CrMnO$_{12}$V$_4$ [P1]; r²SCAN+U; elastic constant (C44) 27.9 GPa; elastic constant (C55) 33.9 GPa; elastic constant (C66) 33.0 GPa; elastic constant (C14) 0.0 GPa; elastic constant (C15) -1.4 GPa; elastic constant (C16) 4.0 GPa
C$_{14}$H$_{16}$NiO$_2$P$_2$Se$_4$ [P$\bar{1}$]; r²SCAN+rVV10; distance to the next valence band 0.02 eV
Ga$_3$La$_3$Pt$_2$ [P$\bar{6}$2m]; r2SCAN meta-GGA; mean Bader charge (La) 1.46 e; mean Bader charge (Pt) -1.46 e; mean Bader charge (Ga) -0.49 e
Ir$_2$Mg$_6$Pt [P$\bar{3}$m1]; r2SCAN meta-GGA; reflectance (450 nm) 48 %; reflectance (550 nm) 52 %; reflectance (633 nm) 59 %; reflectance (650 nm) 59 %
Fr$_2$GdI$_6$Li [Fm$\bar{3}$m]; HSE06 hybrid DFT; computed least direct gap 3.80 eV; computed band gap with spin-orbit coupling 3.44 eV
Ca$_2$LaPd$_2$ [P2$_1$/m]; r2SCAN meta-GGA; reflectance (450 nm) 38 %; reflectance (550 nm) 48 %; reflectance (633 nm) 53 %; reflectance (650 nm) 54 %
Cs2CuCl3F [Immm]; r²SCAN+rVV10 shifted to the HSE06 gap; computed onset above band gap 0.08 eV; onset of direct absorption at 10 per μm 3.04 eV; direct absorption at 589 nm 0.00 per μm; efficiency of an ideal solar cell 0.5 μm thick by direct absorption 4.4 %
ZnGa2Po4 [P-42m]; r²SCAN+rVV10; energy above hull 7 meV/atom; cohesive energy 2.74 eV/atom; density 7.54 g/cm³; formation energy with spin-orbit coupling -0.143 eV/atom